DFT results

monoclinic ordered Cd0.75Zn0.25Te in Cm, no. 8, +3% (001) biaxial strain, out-of-plane dimension fixed
functional: GLLB-SC
mean electron mass: 0.08 m_e

Ba2CaTeO6 in Fm-3m, at 12 GPa
functional: DFT (PBEsol)
mean electron mass: 0.50 m_e

tetragonal SrCaHf2O6 in I-42m, no. 121
functional: optB86b-vdW
mean electron mass: 0.81 m_e

rhombohedral ScGaAl2O6 in R3, no. 146, (10-10) in-plane biaxial strain of +3.6%
functional: DFT (LDA)
mean electron mass: 0.43 m_e

In2PAs in Pmn21
functional: SCAN
mean electron mass: 0.04 m_e

3C-silicon carbide, +2% [110] uniaxial strain
functional: PW91
mean electron mass: 0.30 m_e
experiment: unstrained SiC (zincblende, F-43m): electron mass = 0.31 m_e

Cd3ZnSe4 in P3m1, +4.5% uniaxial strain along [11-20]
functional: PW91
mean electron mass: 0.07 m_e

K5ClBr4 in I4/mmm
functional: DFT (r2SCAN)
mean electron mass: 0.41 m_e

SrSi6N8 in Imm2, +3% shear strain between [001] and [100]
functional: DFT (PBEsol)
remark: doubtful: the result may have an error that comes from the set-up or the analysis
mean electron mass: 1.59 m_e

Ga3AlB2N6 in Cm, at 2.5 GPa
functional: DFT (LDA)
mean electron mass: 0.31 m_e

monoclinic Ta3VN4O4 in Cm, no. 8, at the lattice parameters of Ta3NbN4O4
functional: DFT (r2SCAN)
mean electron mass: 1.13 m_e

InScN2 in R3m
functional: DFT (PBEsol)
mean electron mass: 0.20 m_e

vacancy-ordered double perovskite Cs2PtCl6 in Fm-3m
functional: SCAN
mean electron mass: 0.86 m_e

monoclinic CdSnGe2O7 in C2, no. 5
functional: DFT (r2SCAN)
mean electron mass: 0.27 m_e

monoclinic InAl2AsP2 in Cm, no. 8
functional: DFT (PBEsol)
remark: doubtful
mean electron mass: 0.33 m_e

tetragonal YSi2NbO8 in I-4m2, no. 119
functional: DFT (r2SCAN)
remark: doubtful
mean electron mass: 2.39 m_e

hexagonal In2GaAlS6 in P-6m2, no. 187
functional: DFT (LDA)
mean electron mass: 0.10 m_e

rhombohedral ScIn2AlO6 in R3, no. 146, at the lattice parameters of ScGa2AlO6
functional: WC
mean electron mass: 0.40 m_e

orthorhombic BaPbSn2O6 in Amm2, no. 38, (001) in-plane biaxial strain of -1%
functional: PBE+D3(BJ)
mean electron mass: 0.24 m_e

trigonal Ge2Sc2Te5 in P-3m1, no. 164, +1% [1-100] uniaxial strain
functional: optB86b-vdW
remark: doubtful
mean electron mass: 0.49 m_e

orthorhombic SnGe2SiO8 in Pmmm, no. 47
functional: PBE+D3(BJ)
mean electron mass: 0.22 m_e

maricite NaMnPO4 in Pnma, -1% biaxial strain in the (100) plane
functional: DFT (r2SCAN)
remark: not the ground state
mean electron mass: 0.46 m_e

antimony trisulfide (Sb2S3), 2D slab
functional: DFT (PBEsol)
mean electron mass: 0.20 m_e

tetragonal InGa3B2P6 in P-4m2, no. 115
functional: DFT (PBEsol)
mean electron mass: 0.27 m_e